According to DFT-HSE06, tetragonal BaFeP2Rh (space group I-4m2) has an E_form of -0.8 eV/atom.

At the vdW-DF3-opt2 level, orthorhombic PtSi2 (space group Pnnm) shows an E_form of -0.4 eV/atom.

At the mBEEF level, Li3Sr3P2Sb (space group P-62m) shows an E_form of -1.1 eV/atom.

According to DFT-PBEsol, monoclinic Ac4N2O3 (space group C2/m) has an E_form of -2.3 eV/atom.

According to PET-OMat-S (machine-learned potential), Sn5SiC6 (space group Cm) has an E_form of 0.8 eV/atom.

According to r2SCAN+SOC, trigonal Al9Mo2Ru (space group P312) has an E_form of -0.3 eV/atom.

According to PET-MAD-S 1.6 (machine-learned potential), tetragonal P2ScSi2Zr (space group P4mm) has an E_form of -0.8 eV/atom.

At the PET-OMAD-S (machine-learned potential) level, ZrSi2C3 (space group P3m1) shows an E_form of -0.1 eV/atom.